DFT results

Ag2VPO6 (C2/m), +2% biaxial strain in the (010) plane, other dimensions held by GLLB-SC -> calculated energy gap 3.34 eV